Calculated properties

Compound & Case & Method & Remark & Total energy relative to the ferroelectric orthorhombic phase (Pca21) [meV per formula unit] \\
\hline
Hf$_{0.5}$Zr$_{0.5}$O$_{2}$ in the monoclinic P21/c structure, Mg content 3.12% of cation sites, oxygen-vacancy content 1.56% compensating and 1.56% uncompensated, per oxygen site & zero stress, one Zr$_{16}$Hf$_{15}$MgO$_{62}$ special quasirandom structure (SQS) & DFT (PBEsol) & not checked against measurements & -47.9 \\
ZrO$_{2}$ in the tetragonal P42/nmc structure with Al replacing 6.25% of the cations and H replacing 3.12% of the anions & zero stress, one Zr$_{30}$Al$_{2}$O$_{62}$H$_{2}$ special quasirandom structure (SQS) & r²SCAN+rVV10 & this method missed its lab check & -1.1 \\
tetragonal (P42/nmc) HfO2 with Si on 6.25% of the cation sites and Ti on 6.25% of the cation sites & stress-free, one quasi-random Hf28Si2Ti2O64 cell & DFT-LDA & the same calculation in r2SCAN+rVV10 missed its lab check; the polar phase is strongly distorted; the tetragonal cell is distorted, and is tetragonal only on average & -20.9 \\
monoclinic (P21/c) ZrO2 with Mg on 6.25% of the cation sites and Mo on 6.25% of the cation sites & stress-free, one quasi-random Zr28Mg2Mo2O64 cell & r²SCAN+rVV10 & not checked against measurements & -26.2 \\